First-principles data

compound	space group	case	theory	remark	result
intermetallic WRh2Co	-	slab model of the (100) surface, about 8 Å thick ({0001} on the underlying hexagonal axes), with Ir for the outermost Co	HISS	-	DOS within ~0.2 eV of EF 0.312 states/eV per atom; spin polarization near the Fermi level -9.50 %; max. atomic spin moment ms 2.151 μ_B
intermetallic IrRhNi2Al4	P4/mmm	(110)-oriented surface, 6.2 Å film	DFT-PBEsol	doubtful	DOS within ~0.2 eV of EF 0.494 states/eV per atom
Ti3Cu2Ga	P4/mmm	(110) surface, 3.9 Å film	DFT (LDA)	-	DOS within ~0.2 eV of EF 1.648 states/eV per atom
intermetallic V3CoNi2	P4/mmm	-	DFT (r2SCAN)	-	DOS within ~0.2 eV of EF 0.882 states/eV per atom